First-principles data

Within r2SCAN and r2SCAN+rVV10, potassium dithiomolybdate (K<sub>2</sub>MoO<sub>2</sub>S<sub>2</sub>) (C2/c, no. 15) is found to have a wavenumber of the highest-lying longitudinal polar phonon of 909 1/cm.

Within r2SCAN, TiNbCu<sub>4</sub> (Immm, no. 71) is found to have an unscreened plasma frequency of 4.5 eV, an rms Fermi velocity √⟨v_F²⟩ of 0.50 ×10⁶ m/s, a logarithmic average phonon frequency ω<sub>log</sub> of 20 meV, a ħω̄_2 of 22 meV, an Eliashberg function moment 2∫ω α²F(ω) dω of 160 meV² and an energy below which phonons contribute 50% of the EPC constant λ of 20 meV.